Q: What does DFT (r2SCAN) give for a randomly mixed alloy of AuGa₁.₅₂₄Al₀.₄₇₆ (space group Fm-3m, #225)?
A: The ΔEf is -0.28 eV per atom.

Q: What does r²SCAN+rVV10 give for anti-Ruddlesden-Popper Sr₄P₂O (space group I4/mmm, #139)?
A: The ΔEf is -1.81 eV per atom.

Task: estimate the r²SCAN+U result for a randomly mixed alloy of Fe₀.₂₅Zn₀.₇₅Cr₂O₄ (space group Fd-3m, #227).
Answer: ΔEf -2.24 eV per atom

Task: estimate the r²SCAN+rVV10 result for ScH₂Br (space group R-3m, #166).
Answer: ΔEf -1.08 eV per atom

Q: What does DFT (r2SCAN) give for Al₂Ca₃P₄ (space group C2/c, #15)?
A: The ΔEf is -1.19 eV per atom.

Q: What does r²SCAN+rVV10 give for a randomly mixed alloy of Ti₀.₂₅Sc₀.₇₅Te (space group P6₃/mmc, #194)?
A: The ΔEf is -1.22 eV per atom.

Task: estimate the DFT (r2SCAN) result for a randomly mixed alloy of Ga₀.₀₆₇B₀.₉₃₃P (space group P6₃mc, #186).
Answer: ΔEf -0.41 eV per atom

Task: estimate the r²SCAN+rVV10 result for a random alloy of In0.945Sb0.055P (space group F-43m).
Answer: ΔEf -0.29 eV per atom

Q: What does r²SCAN+U give for a randomly mixed alloy of ZnAl₀.₅V₁.₅O₄ (space group I4₁/a, #88)?
A: The ΔEf is -2.49 eV per atom.

Task: estimate the r²SCAN+rVV10 result for a randomly mixed alloy of CdSi₀.₁₂₅Ge₀.₈₇₅As₂ (space group I-42d, #122).
Answer: ΔEf -0.14 eV per atom

Q: What does r²SCAN+U give for a randomly mixed alloy of Mg₀.₂₅Ni₀.₇₅WO₄ (space group P2/c, #13)?
A: The ΔEf is -2.10 eV per atom.

Q: What does DFT (r2SCAN) give for Li3TaO4 (space group P2/c)?
A: The ΔEf is -2.71 eV per atom.

Q: What does DFT (r2SCAN) give for CuDy₂Ge₄O₁₂ (space group P-1, #2)?
A: The ΔEf is -2.29 eV per atom.

Q: What does DFT (r2SCAN) give for a randomly mixed alloy of Sr₀.₂₅Ca₀.₇₅MoO₄ (space group I4₁/a, #88)?
A: The ΔEf is -2.75 eV per atom.

Q: What does DFT (r2SCAN) give for phi-AgIn2 (space group I4/mcm)?
A: The ΔEf is -0.05 eV per atom.

Q: What does r²SCAN+rVV10 give for a randomly mixed alloy of Mg₀.₈₈₆Cd₀.₁₁₄Se (space group P6₃mc, #186)?
A: The ΔEf is -1.37 eV per atom.

Q: What does r²SCAN+rVV10 give for Mn(C₄H₄N₂)₂(SeCN)₂ (space group C2/m, #12)?
A: The ΔEf is 0.03 eV per atom.

Q: What does DFT (r2SCAN) give for a randomly mixed alloy of SrHf₀.₁₂₅Zr₀.₈₇₅O₃ (space group Pnma, #62)?
A: The ΔEf is -3.60 eV per atom.

Q: What does r²SCAN+rVV10 give for Bi₂GeS₄ (space group R-3m, #166)?
A: The ΔEf is -0.34 eV per atom.

Task: estimate the DFT (r2SCAN) result for a random alloy of Bi12Ge0.667Sn0.333O20 (space group I23).
Answer: ΔEf -1.35 eV per atom

Q: What does DFT (r2SCAN) give for a randomly mixed alloy of CuSc₀.₅Al₀.₅O₂ (space group P6₃/mmc, #194)?
A: The ΔEf is -2.40 eV per atom.

Q: What does r²SCAN+rVV10 give for Y₄N₃ (space group R-3m, #166)?
A: The ΔEf is -1.72 eV per atom.

Task: estimate the DFT (r2SCAN) result for TaInSe₂ (space group P-6m2, #187).
Answer: ΔEf -0.75 eV per atom

Q: What does DFT (r2SCAN) give for EuAuIn2 (space group Cmcm)?
A: The ΔEf is -0.65 eV per atom.